DFT results

In$_2$TeO$_6$ (space group Cmce), lattice parameters set to Bi$_2$TeO$_6$ values / DFT-PBEsol / reflectivity R(λ = 589 nm) 19.66 % / index of refraction at 589 nm 2.494 / extinction coefficient at 589 nm 0.458 / index of refraction at 193 nm 2.111 / extinction coefficient at 193 nm 1.075
ZnZrF$_6$ (space group P$\bar{3}$1c) / DFT-r2SCAN / lattice parameter a 5.113 Å / lattice parameter c 9.635 Å / calculated density 4.119 g/cm^3 / average nearest-neighbor distance 2.021 Å